Calculated properties

DFT-r2SCAN run on hexagonal diamond silicon (space group P63/mmc), -3% biaxial strain in the (10-10) plane finished: cell length c = 6.145 angstrom, mass density = 2.428 g/cm3, average nearest-neighbour interatomic distance = 2.313 angstrom, minimum first-shell coordination distance d_min of Si = 2.313 angstrom, distance from Si to its farthest first-shell neighbor = 2.339 angstrom, out-of-plane strain ε⊥ for the (10-10) orientation = 1.495 % [observed: unstrained Si (α): density = 2.33 g/cm³ (298 K); unstrained Si (δ-Si, α-La type, P63/mmc): a = 3.8, c = 6.28 Å (decompressed from β-Si)]